- AgAuSc [I4mm]: HSE06 lowest ω$_{opt}$(Γ) (< 0 if imaginary) 110.5 1/cm
- D019 SnMn$_3$: HSE06 lowest ω$_{opt}$(Γ) (< 0 if imaginary) 96.51 1/cm
- wurtzite boron phosphide, +0.75% biaxial strain parallel to (11$\bar{2}$0): LDA lowest ω$_{opt}$(Γ) (< 0 if imaginary) 214.4 1/cm
- ordered Sr$_{0.5}$Ca$_{0.5}$I$_2$ [P2/m], +1% biaxial strain parallel to (100): HSE06+D3 lowest ω$_{opt}$(Γ) (< 0 if imaginary) 33.97 1/cm